{"formula": "monoclinic Rb2CdP2S6", "sg": "P21/c, No. 14", "xc": "r2SCAN+rVV10", "minimum P–S interatomic distance [Å]": 2.02, "minimum Cd–S interatomic distance [Å]": 2.70, "minimum Rb–S interatomic distance [Å]": 3.35}
{"formula": "tetragonal YPt6Sb", "sg": "P4/mmm, No. 123", "xc": "r2SCAN", "average volume of yttrium atoms by Bader partitioning [Å^3]": 12.1, "average volume of platinum atoms by Bader partitioning [Å^3]": 18.0, "average volume of antimony atoms by Bader partitioning [Å^3]": 15.1}
{"formula": "tetragonal V4SbSe8", "sg": "I-4m2, No. 119", "xc": "r2SCAN", "local magnetic moment on V [Bohr magnetons]": 1.83, "local magnetic moment on Sb [Bohr magnetons]": 0.04}
{"formula": "Ti6IrPt", "sg": "Pm-3", "xc": "r2SCAN", "average net Bader charge per Ti atom [e]": 0.96, "average net Bader charge per Ir atom [e]": -2.96, "average net Bader charge per Pt atom [e]": -2.78}
{"formula": "La3Ir4Si4", "sg": "Immm", "xc": "r2SCAN", "number of 5d electrons per lanthanum atom in filled states": 2.1, "occupied La 5d band center relative to the Fermi level [eV]": -2.96, "number of 4f electrons per lanthanum atom in filled states": 0.2, "occupied La 4f band center relative to the Fermi level [eV]": -2.05, "number of 5d electrons per iridium atom in filled states": 8.1, "occupied Ir 5d band center relative to the Fermi level [eV]": -3.14}
{"formula": "monoclinic CsPu2F6", "sg": "C2/m, No. 12", "xc": "r2SCAN", "mean atomic volume [A^3/atom]": 23.8}
{"formula": "orthorhombic Ba2CaRh", "sg": "Immm, No. 71", "xc": "r2SCAN+rVV10", "Drude plasma frequency [eV]": 2.37, "rms electron group velocity at EF [×10⁵ m/s]": 3.62, "product of resistivity and mean free path [×10⁻¹⁶ Ω m²]": 34.6, "lowest free-carrier plasma energy [eV]": 2.14, "largest principal plasma frequency [eV]": 2.53, "electrical resistivity times electron mean free path (ρ·λ) for transport along the best axis [×10⁻¹⁶ Ω m²]": 31.6}
{"formula": "hexagonal LaIr4Zn", "sg": "P-6m2, No. 187", "xc": "r2SCAN", "average net Bader charge per La atom [e]": 1.68, "average net Bader charge per Ir atom [e]": -0.52, "average net Bader charge per Zn atom [e]": 0.39}
{"formula": "tetragonal Pd7CuAs2", "sg": "I4/mmm, No. 139", "xc": "r2SCAN", "theoretical band gap Eg [eV]": 0.00}
{"formula": "rhombohedral Ag7CrF12", "sg": "R-3, No. 148", "xc": "r2SCAN+U", "average volume of silver atoms by Bader partitioning [Å^3]": 17.5, "average volume of chromium atoms by Bader partitioning [Å^3]": 7.2, "average volume of fluorine atoms by Bader partitioning [Å^3]": 13.5}
{"formula": "monoclinic CsK(OH)I", "sg": "P21/m, No. 11", "xc": "r2SCAN+rVV10", "mean atomic volume [A^3/atom]": 29.2}
{"formula": "tetragonal Ta5Cr4Mn", "sg": "P4/mmm, No. 123", "xc": "r2SCAN", "reflectivity (450 nm) [%]": 55, "reflectivity (550 nm) [%]": 53, "reflectivity (633 nm) [%]": 52, "reflectivity (650 nm) [%]": 52}
{"formula": "tetragonal Rb4PdSbCl12", "sg": "P4/mmm, No. 123", "xc": "r2SCAN+rVV10", "mean atomic volume [A^3/atom]": 27.1}
{"formula": "Ti3Ta2Ge3", "sg": "P63/mcm", "xc": "r2SCAN", "number of 4p electrons per germanium atom in filled states": 3.1, "occupied Ge 4p band center relative to the Fermi level [eV]": -3.61}
{"formula": "tetragonal Ca5Zn4In", "sg": "P4/mmm, No. 123", "xc": "r2SCAN", "G-modulus [GPa]": 24.8, "modulus of elasticity [GPa]": 60.9, "Poisson's ratio σ": 0.23, "density [g/cm3]": 3.81, "bulk modulus B [GPa]": 37.0, "universal anisotropy index A^U": 1.1}
{"formula": "hexagonal Y8Pt", "sg": "P-62m, No. 189", "xc": "r2SCAN", "Drude plasma frequency [eV]": 1.67, "rms electron group velocity at EF [×10⁵ m/s]": 1.91, "product of resistivity and mean free path [×10⁻¹⁶ Ω m²]": 36.9, "lowest free-carrier plasma energy [eV]": 1.24, "largest principal plasma frequency [eV]": 2.31, "electrical resistivity times electron mean free path (ρ·λ) for transport along the best axis [×10⁻¹⁶ Ω m²]": 19.2}
{"formula": "orthorhombic Ba3Ca3Mo2N8", "sg": "P212121, No. 19", "xc": "r2SCAN + SOC", "spin splitting ΔEVB [meV]": 0.00, "spin splitting ΔCB [meV]": 7}
{"formula": "tetragonal Ba2Pt4ZnGa3", "sg": "P-4m2, No. 115", "xc": "r2SCAN", "CIE L*": 80, "a*": 0.00, "b* coordinate in CIELAB colour space": 12, "metric chroma C*ab": 12}
{"formula": "tetragonal NbWIr2", "sg": "P4/mmm, No. 123", "xc": "r2SCAN", "heat of formation [eV atom⁻¹]": -0.43}
{"formula": "tetragonal YIr2Ga2", "sg": "I4/mmm, No. 139", "xc": "r2SCAN", "minimum Ir–Ga interatomic distance [Å]": 2.53, "minimum Y–Ir interatomic distance [Å]": 3.12}
{"formula": "tetragonal RaTe2", "sg": "I4/mcm, No. 140", "xc": "r2SCAN+rVV10", "energy separation ΔE to the next valence band [eV]": 0.97}
{"formula": "orthorhombic CsDyCdTe3", "sg": "Cmcm, No. 63", "xc": "r2SCAN+rVV10 shifted to the HSE06 gap", "static refractive index n(0)": 2.54, "high-frequency dielectric constant ε∞": 6.43, "RI at 589 nm": 2.81, "double refraction at long wavelengths": 0.167, "birefringence Δn at 589 nm": 0.265, "E_onset (direct absorption, α = 1/μm) [eV]": 2.34}
{"formula": "rhombohedral SrCa2Pd9", "sg": "R-3m, No. 166", "xc": "r2SCAN", "number of 4d electrons per palladium atom in filled states": 9.5, "occupied Pd 4d band center relative to the Fermi level [eV]": -2.53}
{"formula": "Sr2InHfO6", "sg": "P21/c", "xc": "r2SCAN", "C46 [GPa]": -1.6}
{"formula": "tetragonal V14MoAl", "sg": "P4/mmm, No. 123", "xc": "r2SCAN", "number of 3d electrons per vanadium atom in filled states": 4.0, "occupied V 3d band center relative to the Fermi level [eV]": -1.42, "number of 4d electrons per molybdenum atom in filled states": 5.5, "occupied Mo 4d band center relative to the Fermi level [eV]": -2.36, "number of 3p electrons per aluminum atom in filled states": 2.7, "occupied Al 3p band center relative to the Fermi level [eV]": -2.73}
{"formula": "triclinic C12H6O4·2H2O", "sg": "P-1, No. 2", "xc": "HSE06", "theoretical Eg^dir [eV]": 3.66, "theoretical fundamental gap including spin–orbit effects [eV]": 3.47}
{"formula": "tetragonal Ni2AuIn", "sg": "P4/mmm, No. 123", "xc": "r2SCAN", "heat of formation [eV atom⁻¹]": -0.10}
{"formula": "tetragonal Hf3Rh4Zn", "sg": "P4/mmm, No. 123", "xc": "r2SCAN", "ħω_p (intraband, unscreened) [eV]": 4.73, "lowest principal unscreened plasma frequency [eV]": 3.13, "lowest plasmon energy [eV]": 13.01, "percentage of solar radiation absorbed by an opaque slab [%]": 47, "visible light transmittance of a 10 nm film [%]": 39, "hyperbolic spectral bandwidth Δ(ħω) [eV]": 0.00}
{"formula": "TlFe(AsO4)2", "sg": "I-4m2", "xc": "HSE06", "largest unsigned sphere-projected magnetic moment among iron sites [Bohr magnetons]": 4.19}
{"formula": "orthorhombic FrMnFeF6", "sg": "Imma, No. 74", "xc": "r2SCAN+U", "minimum Fe–F interatomic distance [Å]": 1.93, "minimum Mn–F interatomic distance [Å]": 2.07, "minimum Fr–F interatomic distance [Å]": 3.14}
{"formula": "trigonal Ni2Ga2Al", "sg": "P-3m1, No. 164", "xc": "r2SCAN", "minimum Ni–Ga interatomic distance [Å]": 2.41, "minimum Ni–Al interatomic distance [Å]": 2.42}
{"formula": "Pd5Al", "sg": "Pnma", "xc": "r2SCAN", "number of 4d electrons per palladium atom in filled states": 9.3, "occupied Pd 4d band center relative to the Fermi level [eV]": -2.69, "number of 3p electrons per aluminum atom in filled states": 1.9, "occupied Al 3p band center relative to the Fermi level [eV]": -4.02}